First-principles data

At the r²SCAN level, Ni1 Sc1 Y1 (Pnma, orthorhombic) shows a theoretical density of 5.06 g cm⁻³, a ΔE vs. competing phases of 14 meV per atom, a cohesive energy (E_coh) of 4.56 eV/atom and a total density of states (TDOS) at EF of 0.99 per eV per atom.
At the r²SCAN level, Pb3Ta2Nb2O13 (Cm) shows a total magnetic moment per atom of 0.00 μ_B/atom.
According to PBE, rock-salt YTe (Fm-3m, cubic) (compare: structure) has a band-gap energy calculated with the Perdew–Burke–Ernzerhof functional of 0.00 eV. In experiments on YTe (Fm-3m), the band gap is 0 eV (a metal, no gap).
At the learned potential, on a structure that it relaxed and DFT didn't level, an Ir2 Ru1 Zn1(112) slab (I-4m2, tetragonal) shows an E_ads(N) (MLIP relaxation and energy) of -0.56 eV, an E_ads(O) (MLIP relaxation and energy) of 0.36 eV and an E_ads(N) − E_ads(O) (MLIP relaxation and energies) of -0.92 eV.